surface reaction CCHCHCC_ads → CCHCHC_ads + C$_{ads}$ over Rh(100) by rev-vdW-DF2 => C–C separation in the transition state of the bond undergoing scission 1.81 Å, magnitude of the imaginary frequency at the transition state in the rigid-slab approximation 467 1/cm, Bader charge on the adsorbate in the transition state (net) -1.00 e, ZPE(TS) − ZPE(reactant state) -0.05 eV